Simulation summary

Formula  Method  Remark  Desorption rate constant at 200 °C, log10(k/s⁻¹)  Desorption rate constant at 300 °C, log10(k/s⁻¹)  Desorption rate constant at 400 °C, log10(k/s⁻¹)
AlCl on Al-terminated Ni₂Al₃(101̄1)  detailed balance with unit sticking on RPBE//rev-vdW-DF2  the same calculation in rev-vdW-DF2 missed its lab check on binding energies  -6.0  -2.2  0.4